DFT results

r2SCAN+rVV10 predicts that AgScP2S6 (space group P-31c) has a static dielectric constant ε0 of 10.0.
r²SCAN predicts that MoLaN3 (space group No. 161) has a static dielectric constant ε0 of 66.9.
r2SCAN+rVV10 predicts that MgKBr2Cl (space group No. 63) has a static dielectric constant ε0 of 6.6.
HSE06 predicts that potassium magnesium carbonate (K2Mg(CO3)2) (space group No. 166) has a static dielectric constant ε0 of 6.7.
r²SCAN gives In2GaAlP4 (space group I-4) a static dielectric constant ε0 of 11.6.
r²SCAN predicts that lanthanum oxide (La2O3) (space group No. 36) has a static dielectric constant ε0 of 27.0. In experiments on La2O3 (hexagonal, P-3m1), the static permittivity is 30.
r²SCAN gives Pr6O7Se2 (space group No. 157) a static dielectric constant ε0 of 12.9.
r2SCAN+rVV10 gives AgVO3 (space group R3c) a static dielectric constant ε0 of 18.3.
r²SCAN predicts that K2PtAs2S6 (space group P-3) has a static dielectric constant ε0 of 9.9.
r2SCAN+rVV10 predicts that lutetium oxybromide (LuOBr) (space group No. 129) has a static dielectric constant ε0 of 13.6.
r2SCAN+D4 gives zirconium trichloride (ZrCl3) (space group No. 12) a static dielectric constant ε0 of 6.3.
r2SCAN+D4 gives cubic boron nitride a static dielectric constant ε0 of 6.9. Experiment gives it a static permittivity of 7.1 (cubic, 300 K, IR reflectivity).
r2SCAN+rVV10 gives SnIn3Lu3Te7 (space group No. 146) a static dielectric constant ε0 of 27.0.
r²SCAN predicts that KScS2 (space group R-3m) has a static dielectric constant ε0 of 13.0.
r2SCAN+rVV10 gives Li3Ca2MgAs3 (space group R3m) a static dielectric constant ε0 of 16.1.
r²SCAN gives β-ThNa2F6 a static dielectric constant ε0 of 14.2.
r²SCAN gives BiSmB2O6 (space group No. 2) a static dielectric constant ε0 of 40.0.
r2SCAN+rVV10 gives cubic lead fluoride a static dielectric constant ε0 of 26.9. In the lab, it shows a static permittivity of 29 (fluorite, single crystal, 298 K).
r2SCAN+rVV10 predicts that Hg2GeSe4 (space group No. 82) has a static dielectric constant ε0 of 17.3.
r²SCAN gives Th2SiP6O21 (space group No. 176) a static dielectric constant ε0 of 6.3.
r2SCAN+rVV10 gives Na3SCl (space group No. 161) a static dielectric constant ε0 of 5.7.
r2SCAN+rVV10 gives CaCd2P2 (space group P-3m1) a static dielectric constant ε0 of 19.3.
r²SCAN gives lead formate (Pb(HCO2)2) (space group No. 18) a static dielectric constant ε0 of 14.7.
r²SCAN gives Sr3B2N4 (space group Pm-3m) a static dielectric constant ε0 of 14.5.
r2SCAN+rVV10 gives VO2(ClO2) (space group P21) a static dielectric constant ε0 of 9.4.
r²SCAN gives NaLi2Bi (space group Fm-3m) a static dielectric constant ε0 of 17.8.
r2SCAN+rVV10 predicts that BiCaRb (space group No. 129) has a static dielectric constant ε0 of 10.5.
r2SCAN+rVV10 predicts that Al2TeS4 (space group No. 136) has a static dielectric constant ε0 of 16.8.
r2SCAN+rVV10 predicts that NaLi2Sb (space group Fm-3m) has a static dielectric constant ε0 of 14.7.
r²SCAN predicts that CsRbB2F8 (space group No. 166) has a static dielectric constant ε0 of 4.7.
r²SCAN predicts that TaO(PO4) (space group P4/n) has a static dielectric constant ε0 of 11.5.
r²SCAN gives CsIBr2 (space group R-3m) a static dielectric constant ε0 of 8.2.